Formula  Symmetry  System  Method  Remark  Defect formation enthalpy ΔH_f [eV]
triclinic GaIn7Se6S2  P1  neutral interstitial Ga (Ga(i)), pure-element reservoirs, 32-atom supercell  PET-OMat-S (machine-learned potential)  doubtful: it includes the strain energy of another functional's geometry  1.07
K2B2Se7  P-1  neutral Se-on-B antisite, 44-atom cell, from the pure elements  PBEsol  -  2.14
cubic Co8FeS8  Fm-3m  neutral Co vacancy (VCo), pure-element reservoirs, 34-atom supercell  r2SCAN  -  0.60
orthorhombic Al12RhRu  Amm2  neutral interstitial N (N(i)), pure-element reservoirs, 28-atom supercell  PET-OMAD-S (machine-learned potential)  doubtful  -1.57
orthorhombic ZnCd3Se4  Amm2  neutral Se vacancy (VSe) (next to 2 Cd and 2 Zn), pure-element reservoirs, 32-atom supercell  r2SCAN+D4  -  3.31
Zr2TiRh3  Immm  neutral Zr interstitial, 36-atom cell, from the pure elements  r2SCAN+rVV10  doubtful: it includes the strain energy of another functional's geometry  4.30
tetragonal Rh5VMg2B2  P4/mbm  neutral Rh vacancy (Vac(Rh)) (14-fold site), pure-element reservoirs, 40-atom supercell  r2SCAN  doubtful: a label or description may not fit the structure that was computed  2.71
Ti4P3  I-43d  neutral Ti interstitial, 28-atom cell, P-rich  HSE06  doubtful: it includes the strain energy of another functional's geometry  6.24
stillwellite-type lead borophosphate  -  neutral O vacancy (VO) (next to 1 P), pure-element reservoirs, 24-atom supercell  r2SCAN+rVV10  -  4.39
tetragonal Sn2Zn2Ca  P4/nmm  neutral antisite Sn on the Ca sublattice (SnCa), pure-element reservoirs, 30-atom supercell  PBEsol  -  2.34
monoclinic AlIrMo4Nb2  Pm  neutral Nb vacancy (VNb) (site 1 of 2), pure-element reservoirs, 32-atom supercell  PBEsol  -  3.19
tetragonal TiGeO4  I4_1md  neutral Ti vacancy (VTi), pure-element reservoirs, 48-atom supercell  r2SCAN  -  16.38